Calculated properties

| compound | symmetry | system | theory | result |
|---|---|---|---|---|
| Ge5As3 | Pm-3m | - | DFT (PBE) | density of states within about 0.4 eV of the Fermi energy 0.438 states/eV per atom |
| AlTaO4 | I41md | (110) surface, 6.9 Å film | DFT (PBE) | mean nearest-neighbor separation 1.883 Å; separation of the film's two opposite outermost atomic planes 6.551 Å; separation of the closest pair of atoms 1.859 Å |
| Hf2SnS6 | C2/m | sheet, 2 layers | r2SCAN+D3(BJ) | average electron effective mass 0.46 m_0 |
| L10 NiFe(110) surface | P4/mmm | film 5.2 angstroms in thickness | DFT (PBEsol) | E_surf 2.74 J/m2 |